Q: What does r²SCAN with HSE06 band edges give for F vacancy in AuOF [R-3]?
A: The unpaired electrons (charge +1) is 0.00, the unpaired electrons (charge 0) is 1 and the unpaired electrons (charge -1) is 0.00.

Task: estimate the r²SCAN+rVV10 with HSE06 band edges result for interstitial Al (Al_i) in pyrophyllite dehydroxylate (Al2Si4O11) (growth conditions most conducive to defect formation).
Answer: formation energy with Fermi level in mid gap 4.19 eV